When a C atom (bonded to 3 H and Si; one of 3 alike) of intact adsorbed SiMe3(NMe2) on bare Pnma-NiSi(010) (shortest cell edge along b) (θ = 0.89 nm⁻²) is calculated with RPBE ΔSCF on r2SCAN+rVV10 geometries (remark: its lab check passed, but had no case like this; the thin slab distorts; the surface is metastable, as it has a lower form), the C 1s core-electron binding energy (CEBE) from EF on a scale anchored to one measured line is 284.51 eV.